Simulation summary

Task: estimate the DFT (r2SCAN) result for Ru (Fm-3m) (under negative hydrostatic pressure) (remark: run without spin, though a magnetic state lies lower at the highest stress; past the first instability in r2SCAN).
Answer: Ru–Ru bond length (most elongated bond, mean linear strain ε = 4%) 2.783 Å, Ru–Ru bond length (most elongated bond, mean linear strain ε = 6%) 2.837 Å, Ru–Ru bond length (most elongated bond, mean linear strain ε = 8%) 2.890 Å, Ru–Ru bond length (most elongated bond, mean linear strain ε = 10%) 2.944 Å, Ru–Ru bond length (most elongated bond, mean linear strain ε = 12%) 2.997 Å and Ru–Ru bond length (most elongated bond, mean linear strain ε = 14%) 3.051 Å